Formula, Symmetry, Method, "Energy of mixing ΔE_mix (reference states: HfNiSi2 and HfNiGe2, both in space group Cmcm) [meV atom⁻¹]"
NiHfSiGe, Pm, PET-OMat-S (machine-learned potential), 26.12